a free-standing (001) film of 8 cation layers cut from polar orthorhombic (Pca21) HfO2, polar axis c, with 2 H2O taken up on each face and 1 × (H⁺ taken off on the positive face and H⁺ added on the negative face) per 26 Å² cell / r2SCAN on r2SCAN+rVV10 geometries (remark: not checked against measurements; sensitive to the arrangement of H) / vacuum level at the polarization's positive face minus that at its negative face 0.90 eV
a free-standing (011) film of 6 cation layers cut from polar orthorhombic (Pca21) Hf0.5Zr0.5O2, polar axis c, Hf and Zr in alternate planes, with 1 × (OH⁻ added on the positive face and H⁺ added on the negative face) per 37 Å² cell / r2SCAN+rVV10 (remark: not checked against measurements; sensitive to the arrangement of H) / vacuum level at the polarization's positive face minus that at its negative face 1.10 eV / change in ionisation energy from the bare film (from the bulk band edge, mean of both faces) -0.15 eV
polar o-phase (Pca21) ZrO<sub>2</sub> (011) film with 8 layers of metal ions and vacuum on both sides, polar axis ∥ c, double-sided H<sub>2</sub>O adsorption at 5 per 38 Å² per face / r2SCAN on r2SCAN+rVV10 geometries (remark: not checked against measurements; some molecules are loosely bound and turn easily; sensitive to the arrangement of H) / vacuum level at the polarization's positive face minus that at its negative face -2.07 eV